Calculated properties

According to r2SCAN+rVV10, BiGaAlSe₄ (No. 126) has a high-frequency edge of the phonon DOS of 420 cm^-1, a maximum ωLO(Γ) of 420 cm^-1, a first moment of the normalized phonon density of states of 162 cm^-1, a Debye temp. (from avg. phonon frequency) of 311 K, a largest phonon band gap of 52 cm^-1 and a zero-point energy of 30.2 meV/atom. At the DFT (r2SCAN) level, SrBiO₂(NO₃) (No. 8) shows a high-frequency edge of the phonon DOS of 1490 cm^-1, a maximum ωLO(Γ) of 1490 cm^-1, a first moment of the normalized phonon density of states of 417 cm^-1, a Debye temp. (from avg. phonon frequency) of 799 K, a largest phonon band gap of 265 cm^-1 and a zero-point energy of 77.5 meV/atom. According to r2SCAN+U, NiVO4 (C2/m) (remark: may be too low, without LO-TO splitting) has a high-frequency edge of the phonon DOS of 974 cm^-1. At the DFT (r2SCAN) level, Ba₂Y₂O₅ (No. 12) shows a high-frequency edge of the phonon DOS of 572 cm^-1, a maximum ωLO(Γ) of 562 cm^-1, a first moment of the normalized phonon density of states of 254 cm^-1, a Debye temp. (from avg. phonon frequency) of 487 K, a largest phonon band gap of 0 cm^-1 and a zero-point energy of 47.2 meV/atom. According to DFT (r2SCAN), LaBS₃ (No. 33) has a high-frequency edge of the phonon DOS of 887 cm^-1, a maximum ωLO(Γ) of 887 cm^-1, a first moment of the normalized phonon density of states of 292 cm^-1, a Debye temp. (from avg. phonon frequency) of 561 K, a largest phonon band gap of 348 cm^-1 and a zero-point energy of 54.4 meV/atom. According to r2SCAN+rVV10, CdIn₄As₄Se (No. 160) (remark: may be too low, without LO-TO splitting) has a high-frequency edge of the phonon DOS of 233 cm^-1. At the DFT (r2SCAN) level, Zn₃FeCr₈S₁₆ (No. 160) shows a high-frequency edge of the phonon DOS of 399 cm^-1, a first moment of the normalized phonon density of states of 249 cm^-1, a Debye temp. (from avg. phonon frequency) of 477 K, a largest phonon band gap of 0 cm^-1, a zero-point energy of 46.2 meV/atom and a constant-volume specific heat (Cv, 298 K) of 0.519 J g⁻¹ K⁻¹. At the r2SCAN+rVV10 level, Al₂Te₅ (No. 87) shows a high-frequency edge of the phonon DOS of 373 cm^-1, a first moment of the normalized phonon density of states of 147 cm^-1, a Debye temp. (from avg. phonon frequency) of 283 K, a largest phonon band gap of 108 cm^-1, a zero-point energy of 27.4 meV/atom and a constant-volume specific heat (Cv, 298 K) of 0.238 J g⁻¹ K⁻¹. At the r2SCAN+U level, CuFeV2O7 (C2) shows a high-frequency edge of the phonon DOS of 955 cm^-1, a maximum ωLO(Γ) of 928 cm^-1, a first moment of the normalized phonon density of states of 366 cm^-1, a Debye temp. (from avg. phonon frequency) of 702 K, a largest phonon band gap of 121 cm^-1 and a zero-point energy of 68.1 meV/atom. At the r2SCAN+rVV10 level, Sr₃InP₃ (No. 62) shows a high-frequency edge of the phonon DOS of 317 cm^-1, a maximum ωLO(Γ) of 317 cm^-1, a first moment of the normalized phonon density of states of 162 cm^-1, a Debye temp. (from avg. phonon frequency) of 310 K, a largest phonon band gap of 15 cm^-1 and a zero-point energy of 30.1 meV/atom. According to DFT (r2SCAN), NiAs-type cobalt monoantimonide has a high-frequency edge of the phonon DOS of 271 cm^-1, a first moment of the normalized phonon density of states of 163 cm^-1, a Debye temp. (from avg. phonon frequency) of 313 K, a largest phonon band gap of 0 cm^-1, a zero-point energy of 30.3 meV/atom and a constant-volume specific heat (Cv, 298 K) of 0.261 J g⁻¹ K⁻¹. According to DFT (r2SCAN), Nd₂MoO₄(SeO₃)₂ (No. 2) has a high-frequency edge of the phonon DOS of 953 cm^-1, a maximum ωLO(Γ) of 950 cm^-1, a first moment of the normalized phonon density of states of 356 cm^-1, a Debye temp. (from avg. phonon frequency) of 683 K, a largest phonon band gap of 71 cm^-1 and a zero-point energy of 66.2 meV/atom. According to r2SCAN+rVV10, Cs₇Cd₃Br₁₃ (No. 140) has a high-frequency edge of the phonon DOS of 215 cm^-1, a maximum ωLO(Γ) of 215 cm^-1, a first moment of the normalized phonon density of states of 76 cm^-1, a Debye temp. (from avg. phonon frequency) of 147 K, a largest phonon band gap of 15 cm^-1 and a zero-point energy of 14.2 meV/atom. At the r2SCAN+rVV10 level, C₁₄H₂₆CoO₆ (No. 2) shows a high-frequency edge of the phonon DOS of 3332 cm^-1, a maximum ωLO(Γ) of 3332 cm^-1, a first moment of the normalized phonon density of states of 1216 cm^-1, a Debye temp. (from avg. phonon frequency) of 2333 K, a largest phonon band gap of 1410 cm^-1 and a zero-point energy of 226.2 meV/atom. According to DFT (r2SCAN), ordered CaSe₀.₅S₀.₅ (No. 166) has a high-frequency edge of the phonon DOS of 319 cm^-1, a maximum ωLO(Γ) of 318 cm^-1, a first moment of the normalized phonon density of states of 175 cm^-1, a Debye temp. (from avg. phonon frequency) of 336 K, a largest phonon band gap of 0 cm^-1 and a zero-point energy of 32.6 meV/atom. At the DFT (r2SCAN) level, β-tellurium(VI) oxide shows a high-frequency edge of the phonon DOS of 873 cm^-1, a maximum ωLO(Γ) of 873 cm^-1, a first moment of the normalized phonon density of states of 419 cm^-1, a Debye temp. (from avg. phonon frequency) of 804 K, a largest phonon band gap of 127 cm^-1 and a zero-point energy of 78.0 meV/atom. According to r2SCAN+U, Fe2TiO5 (C2/c) has a high-frequency edge of the phonon DOS of 766 cm^-1, a first moment of the normalized phonon density of states of 369 cm^-1, a Debye temp. (from avg. phonon frequency) of 707 K, a largest phonon band gap of 0 cm^-1, a zero-point energy of 68.6 meV/atom and a constant-volume specific heat (Cv, 298 K) of 0.632 J g⁻¹ K⁻¹. According to DFT (r2SCAN), Li₂TaNbO₄ (No. 187) has a high-frequency edge of the phonon DOS of 731 cm^-1, a maximum ωLO(Γ) of 731 cm^-1, a first moment of the normalized phonon density of states of 384 cm^-1, a Debye temp. (from avg. phonon frequency) of 736 K, a largest phonon band gap of 0 cm^-1 and a zero-point energy of 71.4 meV/atom. At the DFT (r2SCAN) level, BaIn2Si3O10 (P21/m) shows a high-frequency edge of the phonon DOS of 1099 cm^-1, a maximum ωLO(Γ) of 1099 cm^-1, a first moment of the normalized phonon density of states of 446 cm^-1, a Debye temp. (from avg. phonon frequency) of 856 K, a largest phonon band gap of 88 cm^-1 and a zero-point energy of 83.0 meV/atom. At the DFT (r2SCAN) level, Eu(OH)Br (No. 12) shows a high-frequency edge of the phonon DOS of 3769 cm^-1, a maximum ωLO(Γ) of 3769 cm^-1, a first moment of the normalized phonon density of states of 525 cm^-1, a Debye temp. (from avg. phonon frequency) of 1007 K, a largest phonon band gap of 3112 cm^-1 and a zero-point energy of 97.7 meV/atom. At the r2SCAN+rVV10 level, Pb₆S₅ (No. 12) (remark: has imaginary modes; may be too low, without LO-TO splitting) shows a high-frequency edge of the phonon DOS of 253 cm^-1. According to r2SCAN+rVV10, Ba₂MgGa₂As₄ (No. 12) (remark: may be too low, without LO-TO splitting) has a high-frequency edge of the phonon DOS of 290 cm^-1. According to r2SCAN+rVV10, Rb₂NaAlAs₂ (No. 72) has a high-frequency edge of the phonon DOS of 334 cm^-1, a first moment of the normalized phonon density of states of 143 cm^-1, a Debye temp. (from avg. phonon frequency) of 275 K, a largest phonon band gap of 29 cm^-1, a zero-point energy of 26.7 meV/atom and a constant-volume specific heat (Cv, 298 K) of 0.384 J g⁻¹ K⁻¹. At the r2SCAN+U level, AgCr₃O₈ (No. 12) shows a high-frequency edge of the phonon DOS of 998 cm^-1, a maximum ωLO(Γ) of 990 cm^-1, a first moment of the normalized phonon density of states of 402 cm^-1, a Debye temp. (from avg. phonon frequency) of 771 K, a largest phonon band gap of 302 cm^-1 and a zero-point energy of 74.7 meV/atom.